1. antifluorite Na2S (Fm-3m), (110) surface, 11.6 Å film: GGA-PBEsol computed E<sub>g</sub> (direct) 2.276 eV
2. orthorhombic AlPb<sub>2</sub>TaO<sub>6</sub> (Pmm2, No. 25): GGA-PBEsol computed largest energy gap near the Fermi level 1.493 eV, computed gap between the highest occupied and lowest unoccupied levels 1.493 eV